{"formula": "(010)-oriented In2PdLa2 surface", "sg": "C2/m, No. 12", "case": "6.0 Å film", "xc": "r²SCAN", "average nearest-neighbor distance ⟨dNN⟩ [angstrom]": 2.815, "vertical distance between the film's topmost and bottommost nuclei [angstrom]": 4.078, "shortest nearest-neighbor distance [angstrom]": 2.709}
{"formula": "InSbSe3", "sg": "Cmc21, No. 36", "xc": "SCAN", "electron band mass [m_0]": 0.27}
{"formula": "CaAuZn3", "sg": "C2/c", "case": "neutral Ca vacancy, 30-atom cell, from the pure elements", "xc": "optB88-vdW", "remark": "doubtful: it includes the strain energy of another functional's geometry", "defect formation enthalpy ΔHf [eV]": 2.82}
{"formula": "V4AgS8", "sg": "I-4m2", "case": "(001) surface, 9.6 Å film", "xc": "r²SCAN", "work function φ [eV]": 5.88}
{"formula": "TiGeO4", "sg": "Cmmm", "xc": "r²SCAN", "average volume per atom [A^3/atom]": 9.9}
{"formula": "TaLaN2O", "sg": "Pmc21, No. 26", "xc": "r²SCAN", "calculated band-gap energy [eV]": 1.47, "expt.": "TaLaN2O (phase not stated): optical gap 2.0 eV (powder, diffuse reflectance onset)"}
{"formula": "chalcopyrite GaAgS2", "sg": "I-42d, No. 122", "case": "platinum at the silver position, 25% Pt", "xc": "r²SCAN", "total magnetic moment per cell [μB]": 1, "maximum site-projected spin moment [μB]": 0.533}
{"formula": "(010)-oriented AlNi2P surface", "sg": "P21/c, No. 14", "case": "8.2 Å film", "xc": "r2SCAN+rVV10", "remark": "doubtful: it includes the strain energy of another functional's geometry", "surface energy σ [J/m²]": 1.80}
{"formula": "SnCo2Mg", "sg": "P4/mmm, No. 123", "case": "indium at the tin position, 1 in 8", "xc": "r²SCAN", "electronic DOS in a window of about ±0.4 eV centered on the Fermi energy [states/eV per atom]": 0.852, "spin polarization near the Fermi level [%]": -43.12, "total magnetic moment per cell [μB]": 12.22, "maximum site-projected spin moment [μB]": 0.984}
{"formula": "HfTa4C5", "sg": "I4/mmm", "xc": "PET-OMat-S (machine-learned potential)", "stiffness matrix element C44 [GPa]": 151.1, "Poisson's ratio (Hill)": 0.240, "speed of sound (longitudinal, polycrystalline) [km/s]": 6.232, "transverse wave speed cT in a polycrystalline solid [km/s]": 3.646, "Debye temperature from elastic constants [K]": 534.1}
{"formula": "Mo2TaC", "sg": "P63/mmc, No. 194", "xc": "optB88-vdW", "electronic DOS in a window of about ±0.2 eV centered on the Fermi energy [states/eV per atom]": 0.754}
{"formula": "Pb6SSeTe4", "sg": "P1, No. 1", "case": "aluminum at the lead position (next to 2 S and 4 Te), 1 in 18", "xc": "PET-OMAD-S (machine-learned potential)", "remark": "doubtful", "substitutional energy [eV]": 0.02}